Simulation summary

1. CuAu-ordered Ga₀.₅Al₀.₅N: r2SCAN meta-GGA m*_DOS (electrons) 0.27 m0, effective density of states at the conduction band edge at room temperature 3.5e+18 cm^-3, CB1–CB2 separation 0.69 eV, hole effective mass 1.1 m0, mdh* 2.6 m0, NV (300 K) 1e+20 cm^-3
2. Mn₄(PO₄)₃ (P-1, triclinic): r2SCAN+U m*_DOS (electrons) 8.8 m0, effective density of states at the conduction band edge at room temperature 6.5e+20 cm^-3, gap to the next-higher conduction band in the same spin channel 0.15 eV, hole effective mass 19 m0, mdh* 10 m0, NV (300 K) 8e+20 cm^-3
3. NaMoO(P2O7) (P212121): r2SCAN+U m*_DOS (electrons) 22 m0, effective density of states at the conduction band edge at room temperature 2.6e+21 cm^-3, gap to the next-higher conduction band in the same spin channel 0.00 eV, hole effective mass 6.7 m0, mdh* 15 m0, NV (300 K) 1.5e+21 cm^-3
4. Cs2MnTiS4 (Fddd): r2SCAN+rVV10 m*_DOS (electrons) 3.1 m0, effective density of states at the conduction band edge at room temperature 1.4e+20 cm^-3, gap to the next-higher conduction band in the same spin channel 0.27 eV, hole effective mass 2.9 m0, mdh* 5.0 m0, NV (300 K) 2.8e+20 cm^-3
5. HgGaAlSe4 (I-4): r2SCAN+rVV10 m*_DOS (electrons) 0.18 m0, effective density of states at the conduction band edge at room temperature 2e+18 cm^-3, CB1–CB2 separation 1.24 eV, hole effective mass 1.1 m0, mdh* 2.6 m0, NV (300 K) 1e+20 cm^-3
6. K₂SrP₂O₆ (C2/m, monoclinic): r2SCAN meta-GGA m*_DOS (electrons) 0.80 m0, effective density of states at the conduction band edge at room temperature 1.8e+19 cm^-3, CB1–CB2 separation 1.11 eV, hole effective mass 1.6 m0, mdh* 1.9 m0, NV (300 K) 6.4e+19 cm^-3
7. PbCl2-type ThS2 (Pnma): r2SCAN meta-GGA m*_DOS (electrons) 0.83 m0, effective density of states at the conduction band edge at room temperature 1.9e+19 cm^-3, CB1–CB2 separation 0.62 eV, hole effective mass 0.69 m0, mdh* 0.73 m0, NV (300 K) 1.6e+19 cm^-3
8. Y₄N₂Te₃ (Pnna, orthorhombic): r2SCAN+rVV10 m*_DOS (electrons) 2.9 m0, effective density of states at the conduction band edge at room temperature 1.3e+20 cm^-3, CB1–CB2 separation 0.00 eV, hole effective mass 0.46 m0, mdh* 0.81 m0, NV (300 K) 1.8e+19 cm^-3